r²SCAN run on Sc12Co6In (space group Im-3), (110) surface finished: electron work function = 3.62 eV
r²SCAN+rVV10 run on Hf3Se2 (space group I4/mmm), (001) surface finished: electron work function = 3.98 eV
r²SCAN run on NbAs(110) slab (space group I4_1md, No. 109) finished: electron work function = 3.97 eV
r²SCAN run on Mn4Fe2Ga3 (space group I4/mmm), (107) surface finished: electron work function = 4.37 eV
r²SCAN+rVV10 run on La3Pd4In7(010) slab (space group C2/m, No. 12) finished: electron work function = 3.98 eV
r²SCAN run on MgTi2Ir3(11-20) slab (space group P-3m1, No. 164) finished: electron work function = 4.55 eV
r²SCAN+rVV10 run on HfSeI(110) slab (space group P4_2/mmc, No. 131) finished: electron work function = 4.80 eV
r²SCAN run on Y2PdIn (space group Fm-3m), (111) surface finished: electron work function = 3.08 eV
r²SCAN run on Li2CaAg(101) slab (space group Pnna, No. 52) finished: electron work function = 2.78 eV
r²SCAN+rVV10 run on Th5As4Se(105) slab (space group Immm, No. 71) finished: electron work function = 3.07 eV
r²SCAN+rVV10 run on BiSc3Te2(100) slab (space group Cmcm, No. 63) finished: electron work function = 3.43 eV
RPBE run on ZrCu6Si2 (space group P4/mmm), (112) surface finished: electron work function = 4.46 eV
PBEsol run on antiperovskite La3AlN(210) slab (space group Pm-3m, No. 221) finished: electron work function = 2.65 eV
r²SCAN run on GdRh2(211) slab (space group Fd-3m, No. 227) finished: electron work function = 3.77 eV
r²SCAN run on Pt2Bi5(100) slab (space group C2/c, No. 15) finished: electron work function = 4.20 eV
r²SCAN run on Nb4ZnSi(111) slab (space group P4/mcc, No. 124) finished: electron work function = 3.95 eV